Computed values

When the (010) surface of MgCdZn2O4 (Amm2) (4.0 Å film) is calculated with GGA-PBE, the γ_surf is 2.41 J/m2.
When the (110) surface of IrO2 (P42/mnm) (9.5 Å film) is calculated with r2SCAN+D3(BJ), the γ_surf is 2.03 J/m2.
When the (100) surface of ZrCuSiP (P4/nmm) (5.3 Å film) is calculated with DFT-LDA (remark: doubtful: it includes the strain energy of another functional's geometry), the γ_surf is 2.35 J/m2.
When the (110) surface of BaMnAu2 (P4/mmm) (4.9 Å film) is calculated with MACE-MPA-0 (machine-learned potential), the γ_surf is 0.30 J/m2.
When the (111) surface of NaTl-type LiZn (Fd-3m) (3.5 Å film) is calculated with GGA-PBEsol, the γ_surf is 1.38 J/m2.
When the (10-10) surface of WAs (P6_3mc) (5.2 Å film) is calculated with PET-OMAD-S (machine-learned potential), the γ_surf is 0.95 J/m2.
We ran r²SCAN on the (010) surface of PtGe2 (Pnnm) (12.4 Å film) (remark: doubtful: it includes the strain energy of another functional's geometry) and found that its γ_surf is 1.22 J/m2.
We ran EAM (force field) on the (110) surface of CoNiCu (I4mm) (3.5 Å film) and found that its γ_surf is 1.86 J/m2.
We ran PET-OMAD-S (machine-learned potential) on the (010) surface of AgInSn (Amm2) (5.2 Å film) and found that its γ_surf is 0.63 J/m2.
When the (100) surface of rutile SnO2 (P4_2/mnm) (9.6 Å film) is calculated with rigid-ion Morse (force field), the γ_surf is 2.20 J/m2.
When the (010) surface of NiCu2 (Immm) (3.5 Å film) is calculated with vdW-DF-cx (remark: doubtful: it includes the strain energy of another functional's geometry), the γ_surf is 2.55 J/m2.
We ran r²SCAN on the (10-11) surface of TiO (P-62m) (4.7 Å film) (remark: doubtful: it includes the strain energy of another functional's geometry) and found that its γ_surf is 1.73 J/m2.
We ran GGA-PBE on the (0001) surface of corundum-type In2O3 (R-3c) (7.3 Å film) (remark: doubtful: it includes the strain energy of another functional's geometry) and found that its γ_surf is 1.10 J/m2.
We ran r²SCAN on the (0001) surface of ilmenite MgSnO3 (18.6 Å film) (remark: doubtful: it includes the strain energy of another functional's geometry) and found that its γ_surf is 1.11 J/m2.
When the (11-20) surface of MnBi (P6_3/mmc) (4.2 Å film) is calculated with WC, the γ_surf is 0.83 J/m2.
We ran GGA-PBE on the (100) surface of TaWMo (Fmm2) (7.9 Å film) (remark: doubtful: it includes the strain energy of another functional's geometry) and found that its γ_surf is 3.47 J/m2.
When the (11-20) surface of AuInTe2 (R3m) (9.3 Å film) is calculated with GGA-PBE, the γ_surf is 0.13 J/m2.
When the (010) surface of GaAl3S6 (Cm) (3.6 Å film) is calculated with vdW-DF (remark: doubtful: it includes the strain energy of another functional's geometry), the γ_surf is 0.41 J/m2.
When the (010) surface of W2MoGe3Si3 (Cm) (9.3 Å film) is calculated with GGA-PBEsol (remark: doubtful: it includes the strain energy of another functional's geometry), the γ_surf is 2.23 J/m2.
When the (010) surface of SnGeO4 (Cmmm) (13.3 Å film) is calculated with rigid-ion Morse (force field), the γ_surf is 1.89 J/m2.
We ran GGA-PBEsol on the (11-20) surface of HgZnS2 (P3m1) (3.9 Å film) and found that its γ_surf is 0.23 J/m2.
We ran GGA-PBE on the (10-10) surface of Pb4S3Se (R-3m) (3.7 Å film) and found that its γ_surf is 0.38 J/m2.
When the (110) surface of rocksalt ZrC (Fm-3m) (8.3 Å film) is calculated with PET-MAD-S 1.6 (machine-learned potential), the γ_surf is 3.51 J/m2. Experiment gives ZrC (Fm-3m) a mean surface energy of 0.9 J/m².
We ran GGA-PBEsol on the (11-20) surface of HgZnSeTe (R3m) (4.3 Å film) and found that its γ_surf is 0.22 J/m2.
We ran rev-vdW-DF2 on the (11-20) surface of PbSi2 (P3m1) (6.3 Å film) (remark: doubtful: it includes the strain energy of another functional's geometry) and found that its γ_surf is 0.68 J/m2.
We ran MACE-MPA-0 (machine-learned potential) on the (100) surface of TaNbO5 (Pmn21) (9.5 Å film) and found that its γ_surf is 0.70 J/m2.
When the (110) surface of BaHg (Pm-3m) (8.7 Å film) is calculated with PW91 (remark: doubtful: it includes the strain energy of another functional's geometry), the γ_surf is 0.41 J/m2.
When the (001) surface of GeSiO4 (P2_1/c) (7.1 Å film) is calculated with SCAN (remark: doubtful: it includes the strain energy of another functional's geometry), the γ_surf is 1.78 J/m2.
When the (11-20) surface of Ge3SSeTe (P3m1) (5.9 Å film) is calculated with AM05 (remark: doubtful: it includes the strain energy of another functional's geometry), the γ_surf is 0.37 J/m2.
When the (010) surface of Ga2AlP3 (Imm2) (17.5 Å film) is calculated with PBE+D3(BJ) (remark: doubtful: it includes the strain energy of another functional's geometry), the γ_surf is 0.98 J/m2.
We ran SevenNet-l3i5 (machine-learned potential) on the (10-10) surface of Cr2C (P-3m1) (9.7 Å film) and found that its γ_surf is 2.92 J/m2.
When the (010) surface of SiO2 (Pna2_1) (14.1 Å film) is calculated with GGA-PBEsol, the γ_surf is 2.02 J/m2. As measured, SiO2 (amorphous) has a mean surface energy of 0.26 J/m² (296 K, total surface energy (enthalpy), heat of solution).